Within r2SCAN, Cs3K2HgF9 [P-3m1] is found to have an effective DOS N_v (T = 300 K) of 7.5e+20 cm⁻³, a valence-band separation E_v1 − E_v2 within the VBM spin channel of 0.00 eV and a ΔE to VB top of opposite spin of 0.10 eV.

Lu4Rh7Ge6 [Im-3m] was studied in r2SCAN, where its 5d orbital population per Lu atom (occupied states) equals 2.1, its centroid of the occupied Lu 5d PDOS (E_F = 0) equals -3.32 eV, its 4f orbital population per Lu atom (occupied states) equals 14, its centroid of the occupied Lu 4f PDOS (E_F = 0) equals -4.70 eV, its 4d orbital population per Rh atom (occupied states) equals 8.3 and its centroid of the occupied Rh 4d PDOS (E_F = 0) equals -2.74 eV.

Zr6CoGe2 [P-62m] was studied in r2SCAN, where its 400–700 nm absorption cross section per volume of a sphere in water in the small-particle limit equals 16 μm²/μm³ and its 700–1350 nm absorption cross section per volume of a sphere in water in the small-particle limit equals 5.0 μm²/μm³.

Co3Pt [Pmmm] was studied in r2SCAN, where its 3d orbital population per Co atom (occupied states) equals 7.7, its centroid of the occupied Co 3d PDOS (E_F = 0) equals -2.96 eV, its 5d orbital population per Pt atom (occupied states) equals 9.0 and its centroid of the occupied Pt 5d PDOS (E_F = 0) equals -3.98 eV.

LuNiSi2 [Cmcm] was studied in r2SCAN, where its electronic density of states at the Fermi level N(E_F) equals 0.31 per eV per atom.

Cs2AgRuCl6 [Fm-3m] was studied in r2SCAN+rVV10, where its net magnetization equals 0.0 μ_B/atom.

YMnIr [Imma] was studied in r2SCAN, where its electronic density of states at the Fermi level N(E_F) equals 0.63 per eV per atom.

Within r2SCAN, Cr2P [P-62m] is found to have a 3d orbital population per Cr atom (occupied states) of 5.1, a centroid of the occupied Cr 3d PDOS (E_F = 0) of -2.21 eV, a 3p orbital population per P atom (occupied states) of 3.9 and a centroid of the occupied P 3p PDOS (E_F = 0) of -4.81 eV.